Computed values

According to HSE06, Ca4Al6CrO16 in I-4 has a calculated least direct gap of 4.42 eV, a density of 2.60 g/cm³ and an energy above competing phases of -4 meV/atom. According to a learned potential, on slabs that it relaxed and DFT didn't, trigonal palladium metaarsenate in #162 has a mean surface energy of the equilibrium shape, from slabs that a learned potential relaxed and DFT didn't of 1.179 J/m², a share of the equilibrium shape on its main form of face, from slabs that a learned potential relaxed and DFT didn't of 67 %, a flatness of the equilibrium shape, from slabs that a learned potential relaxed and DFT didn't of 1.38, an elongation of the equilibrium shape, from slabs that a learned potential relaxed and DFT didn't of 1 and a sphericity of the equilibrium shape, from slabs that a learned potential relaxed and DFT didn't of 0.92. According to r²SCAN, hexagonal SnRhLa in #189 has a shear modulus of 33 GPa and a Young's modulus of 90 GPa. According to r²SCAN, cubic SnRhTa(331) surface in #216 (remark: may be polar) has a surface energy of 2.30 J/m².